PBEsol predicts that a substitutional Al impurity at the Ge site (6-fold site) in Cs₂Ge₃Te₅ (space group C2/m) (site fraction 1/9) has a calculated HOMO-LUMO gap of 0.000 eV. r2SCAN gives a substitutional Cd impurity at the Ga site (site 2 of 6) in Ga₆As₅Sb (space group P3m1) (site fraction 1/18) a calculated HOMO-LUMO gap of 0.000 eV. r2SCAN+D3(BJ) predicts that Ga3Al2N2As3 (space group Cm) has a calculated HOMO-LUMO gap of 0.000 eV. PBEsol predicts that Pb substituting for Sb (7-fold site) in Ba5Sb4 (space group P21/c) (1 in 16) (remark: doubtful: the moment doesn't fit the electron count, so bands are partly filled on this k-mesh) has a calculated HOMO-LUMO gap of 0.000 eV. HSE06 predicts that a neutral Sb antisite on the Cu site in Cu₄InSb (copper indium antimonide) (space group F4̄3m) (periodic cell with 24 atoms) has a calculated HOMO-LUMO gap of 0.000 eV. PBEsol predicts that LaCoC₂ (lanthanum cobalt carbide) (space group P4₁) has a calculated HOMO-LUMO gap of 0.000 eV. PBEsol predicts that Ge₇Si₇C₂ (space group P1) has a calculated HOMO-LUMO gap of 0.000 eV. DSH gives a neutral Zn vacancy defect (site 2 of 3) in MgZn₃O₄ (magnesium zinc oxide) (space group Cc) (periodic cell with 32 atoms) a calculated HOMO-LUMO gap of 1.760 eV, a net magnetic moment of the simulation cell (spin only) of 2 μ_B and a largest local magnetic moment (spin contribution) of 0.783 μ_B. HSE06 gives a neutral H interstitial in Fr2KNiF6 (space group I4/mmm) (30-atom cell) a calculated HOMO-LUMO gap of 1.601 eV, a net magnetic moment of the simulation cell (spin only) of 4 μ_B and a largest local magnetic moment (spin contribution) of 1.785 μ_B. PBEsol+U gives a substitutional Pt impurity at the Ni site in Mg₂NiO₄ (magnesium nickel oxide) (space group Imma) (site fraction 1/4) a calculated HOMO-LUMO gap of 0.000 eV. HSE06 predicts that a neutral F vacancy in NaInTiF6 (space group P312) (27-atom cell) has a calculated HOMO-LUMO gap of 1.036 eV, a net magnetic moment of the simulation cell (spin only) of 1 μ_B and a largest local magnetic moment (spin contribution) of 0.899 μ_B. HSE06+D3(BJ) gives Bi3Sb3O3AsS5 (space group Cmm2) (middle pair) a calculated HOMO-LUMO gap of 0.000 eV. HSE06 gives a substitutional Fe impurity at the Co site in FrCoF₃ (francium cobalt fluoride) (space group P6₃/mmc) (site fraction 1/6) a calculated HOMO-LUMO gap of 2.206 eV, a net magnetic moment of the simulation cell (spin only) of 19 μ_B and a largest local magnetic moment (spin contribution) of 3.685 μ_B. RS-DDH predicts that a neutral H vacancy (site 2 of 2) in LiH3O2 (space group C2/m) (48-atom cell) has a calculated HOMO-LUMO gap of 5.703 eV, a net magnetic moment of the simulation cell (spin only) of 1 μ_B and a largest local magnetic moment (spin contribution) of 0.361 μ_B. N12 predicts that a neutral As antisite on the Ga site (site 1 of 3) in InGaAsSb (space group Pmm2) (periodic cell with 24 atoms) has a calculated HOMO-LUMO gap of 0.000 eV. r2SCAN+rVV10 gives a neutral As vacancy defect (site 2 of 6) in InAl₇As₈ (indium aluminum arsenide) (space group Pmm2) (periodic cell with 32 atoms) a calculated HOMO-LUMO gap of 0.000 eV. r2SCAN+D3(BJ)-ATM+SOC gives a substitutional Ge impurity at the Sb site in BaInSb (barium indium antimonide) (space group Pnma) (site fraction 1/8) a calculated HOMO-LUMO gap of 0.000 eV. HSE06 gives Ga2AsSb (space group P1) a calculated HOMO-LUMO gap of 0.043 eV. PBEsol gives a substitutional Cl impurity at the O site in ScCuOS (space group R3̄m) (site fraction 1/8) a calculated HOMO-LUMO gap of 0.369 eV. mBJ predicts that a neutral Sn vacancy defect in Si₄Ge₃Sn (space group Pmm2) (periodic cell with 32 atoms) has a calculated HOMO-LUMO gap of 0.000 eV. LDA gives a neutral Sb vacancy in Hg2Sb2O7 (space group Fd-3m) (44-atom cell) (remark: doubtful: a missing or small moment may come from starting with too little spin, or none) a calculated HOMO-LUMO gap of 0.000 eV. HSE06+D3(BJ) predicts that a neutral Zr interstitial in ZrVAt₆ (space group P3̄1m) (periodic cell with 24 atoms) has a calculated HOMO-LUMO gap of 0.000 eV, a net magnetic moment of the simulation cell (spin only) of 9 μ_B and a largest local magnetic moment (spin contribution) of 2.610 μ_B. r2SCAN predicts that a substitutional P impurity at the Se site in Rb₂ZnGeSe₄ (space group I4̄2m) (site fraction 1/16) has a calculated HOMO-LUMO gap of 0.609 eV. HSE06 predicts that a substitutional I impurity at the S site (site 2 of 7) in Ag₄HgGe₂S₇ (space group Cc) (site fraction 1/14) has a calculated HOMO-LUMO gap of 0.000 eV.